Calculated properties

formula	system	functional	remark	result
vacancy of In beside a vacancy of Se in free-standing monolayer InSe	-	rev-vdW-DF2	such values missed their lab check	(2+/+) level relative to the valence band maximum -0.82 eV; (2+/+) level's depth below the conduction band minimum 2.29 eV; defect level ε(+2/+1) with respect to the vacuum level -6.98 eV; (+/0) level relative to the valence band maximum 0.65 eV; donor ionization energy (+/0) 0.82 eV; defect level ε(+1/0) with respect to the vacuum level -5.51 eV
Na substituting for Pb at the 180° domain wall on (100) in tetragonal PbTiO₃	a, b lattice-matched to SrTiO₃, defect charge -1 e, position (0, 0, 0) in fractions of the non-polar parent unit cell, 1 defect/65 Å² of domain wall, wall constrained to stay flat while moving	LDA on r²SCAN+rVV10 geometries	not checked against measurements; may not be converged with the cell's length	clean-wall barrier for an equal wall area 0.360 eV